DFT results

Formula & Space group & Method & B_0 [GPa] \\
\hline
tetragonal Ta3Au & P4/mmm & DFT (r2SCAN) & 208 \\
trigonal EuLaPd2Sb2 & P-3m1 & hybrid DFT (HSE06) & 69 \\
monoclinic LiScSSe & Cc & PET-OMat-S (machine-learned potential) & 33 \\
tetragonal Ba2RuRhPb2 & P-4m2 & PET-MAD-S 1.6 (machine-learned potential) & 36 \\
tetragonal CaPtSn2Si & I4mm & DFT (PBEsol) & 82 \\
rhombohedral BaYB2O6 & R-3 & DFT (r2SCAN) & 77 \\
Ba2ZnO2BrCl & Cm & DFT (PBEsol) & 39 \\
rhombohedral MnMo3S8 & R-3m & rVV10 & 42 \\